r2SCAN+rVV10 run on BiLa2Te in I4_1/amd, No. 141 finished: C11 = 146 GPa, C12 = 12.9 GPa, C13 = 13.1 GPa, C33 = 143 GPa, C44 = 16.8 GPa, C66 = 17.3 GPa
r2SCAN run on La2PdSi3 in Fmmm, No. 69 finished: C44 = 52.2 GPa, C55 = 66.5 GPa, C66 = 53.3 GPa
r2SCAN run on ScSi2Y3 in Immm, No. 71 finished: C11 = 116 GPa, C12 = 43.1 GPa, C13 = 33.8 GPa, C22 = 124 GPa, C23 = 41.2 GPa, C33 = 181 GPa
r2SCAN run on La3Ga2Si2 in C2/m finished: C44 = 65.6 GPa, C55 = 28.2 GPa, C66 = 40.2 GPa, C15 = 9.7 GPa, C25 = 0.1 GPa, C35 = 28.2 GPa
r2SCAN run on CaF7P in P-1, No. 2 finished: C11 = 100 GPa, C12 = 21.6 GPa, C13 = 17.9 GPa, C22 = 83.2 GPa, C23 = 47.3 GPa, C33 = 76.0 GPa
r2SCAN run on SrCa2 in Immm finished: C44 = 14.4 GPa, C55 = 3.7 GPa, C66 = 15.2 GPa
r2SCAN+U run on inverse weberite MnVF5·2H2O finished: C44 = 29.8 GPa, C55 = 26.7 GPa, C66 = 31.5 GPa
r2SCAN run on KLiPO3F·H2O in P2_1/c, No. 14 finished: C44 = 20.8 GPa, C55 = 12.6 GPa, C66 = 8.8 GPa, C15 = -2.1 GPa, C25 = 2.5 GPa, C35 = 6.4 GPa
r2SCAN+U run on Co3F5O in P-1, No. 2 finished: C45 = -2.6 GPa, C46 = -1.1 GPa, C56 = 22.4 GPa
r2SCAN+rVV10 run on C7H3KN2O6 in C2/c, No. 15 finished: C46 = -2.9 GPa
r2SCAN+rVV10 run on MnMo2Se4S2 in Cc finished: C44 = 64.0 GPa, C55 = 13.6 GPa, C66 = 14.0 GPa, C15 = 0.2 GPa, C25 = -2.5 GPa, C35 = -5.0 GPa
r2SCAN+rVV10 run on C11H6AgNO4 in P-1 finished: C44 = 11.6 GPa, C55 = 5.5 GPa, C66 = 9.4 GPa, C14 = -2.5 GPa, C15 = -1.2 GPa, C16 = 3.3 GPa